First-principles data

Q: What does r2SCAN meta-GGA give for a (103) slab of As<sub>2</sub>CaPd<sub>2</sub> (I4/mmm) (outermost layer Pd, subsurface As)?
A: The E<sub>surf</sub> is 0.6 J/m2.

Task: estimate the r2SCAN meta-GGA result for a (131) slab of B<sub>6</sub>Fe<sub>5</sub> (Cmmm) (outermost layer B, subsurface Fe<sub>2</sub>B<sub>2</sub>).
Answer: direction-averaged surface stress (tensile positive) 3.8 N/m

Task: estimate the r2SCAN meta-GGA result for a (103) slab of ThCr2Si2-type As<sub>2</sub>LaPd<sub>2</sub> (outermost layer Pd, subsurface As).
Answer: E<sub>vac</sub> − E<sub>F</sub> 3.9 eV

Task: estimate the r2SCAN meta-GGA result for a neutral Pt vacancy defect (Vac<sub>Pt</sub>) in Pt<sub>4</sub>Zr<sub>3</sub> (R-3) (3a position, fractional coordinates 0, 0, 0, platinum-rich environment).
Answer: ΔE<sub>f</sub> 1.6 eV

Task: estimate the r2SCAN meta-GGA result for 3C-SiC (F-43m).
Answer: cohesive energy 6.44 eV/atom and crystallographic density D<sub>x</sub> 3.22 g/cc
Measurements on SiC (F-43m) find a cohesive energy of 6.15 eV per atom (zincblende) and a density of 3.17 g/cm³ (zincblende, 300 K).

Task: estimate the r2SCAN+rVV10 result for the (001) surface of C8H6Br2Cl2CuN4 (P21/c) (ending in H (out of NH) over C, N (out of NH), H, C, C, Cl, NBr, C, CuH2, C, NBr, Cl, C, C, H, NH, C, C, NH and H, from the bulk band edges).
Answer: VBM depth below vacuum 5.4 eV

Q: What does HSE06 hybrid DFT give for C migration by the interstitial mechanism in ZnO (wurtzite, charge +4) (remark: this method missed its lab check)?
A: The diffusion barrier in the (0 0 1) plane is 1.52 eV.

Task: estimate the HSE06 hybrid DFT result for an Al antisite on the Ti site (Al<sub>Ti</sub>) in Al<sub>4</sub>O<sub>8</sub>Ti (C2/m) (remark: further charges may be stable).
Answer: (0/+) level relative to the valence band maximum 0.50 eV, donor ionization energy (0/+) 3.68 eV, acceptor ionization energy (−/0) 1.04 eV and (−/0) level's depth below the conduction band minimum 3.14 eV